DFT results

1. InBSb2 in R3m: rSCAN (remark: doubtful: it includes the strain energy of another functional's geometry) formation energy 0.4 eV/atom
2. Ge2SbGaTe5 in P3m1: DFT-LDA formation energy -0.1 eV/atom
3. TaSiC2 in R3m: RPBE formation energy 0.0 eV/atom
4. InGaAlAs3 in Cm: revTPSS (remark: doubtful: it includes the strain energy of another functional's geometry) formation energy -0.3 eV/atom
5. NaPS3 in C2/m: rev-vdW-DF2 (remark: doubtful: it includes the strain energy of another functional's geometry) formation energy -0.7 eV/atom
6. Gd3CeO4 in Amm2: SevenNet-0 (machine-learned potential) formation energy -2.7 eV/atom
7. huntite-type LaFe3B4O12: DFT (PBEsol) (remark: not the ground state) formation energy -2.1 eV/atom
8. Ta6WSi7 in C2/m: SCAN (remark: doubtful: it includes the strain energy of another functional's geometry) formation energy 0.0 eV/atom